Simulation summary

At the r2SCAN level, Pt4Cu3Sb (platinum copper antimonide) (I4/mmm, No. 139) shows a magnetic moment per atom of 0.00 Bohr magnetons per atom.

According to r2SCAN, Ni2IrGe3 (Cmmm) has a calculated energy band gap of 0.00 eV.

According to G0W0 with the Bethe-Salpeter equation (from r²SCAN), Sn2O3 (tin sesquioxide) (R-3, No. 148) has a G0W0-BSE energy of the first direct exciton of 3.95 eV and a calculated binding energy of the exciton associated with the optical gap of 0.32 eV.

According to the study of adsorption in HSE06 (starting from r²SCAN's structures), the (100) surface plane of Cu2WO4 (copper tungsten oxide) (C2, No. 5) has an adsorption energy E_ads of CO calculated with the HSE06 hybrid functional of -1.13 eV, an adsorption energy E_ads of H2O calculated with the HSE06 hybrid functional of -0.51 eV and an E_ads(CO) − E_ads(H2O) (HSE06) of -0.62 eV.

At the r2SCAN level, TaW2CoB3 (Cmcm) (remark: the magnetic order is undecided) shows a maximum local moment m_max of 0.45 μB, a magnetisation μ_0M of 0.09 T, an unsigned degree of spin polarisation at E_F of 2 % and an energy of the lowest non-ferromagnetic order relative to the ferromagnetic state of 5 meV per magnetic atom.

At the r2SCAN level, Ti5Hg3B4CN (P3m1, No. 156) (ISPIN = 1) shows an E_f of -0.93 eV per atom.

According to r2SCAN, LiScTe2 (lithium scandium telluride) (P-3m1, No. 164) has an incompressibility of 37 GPa.

According to PBEsol, La4CuGaAs2F2 (P6_3/mmc, No. 194) has a volume of 22.8 Å^3/atom.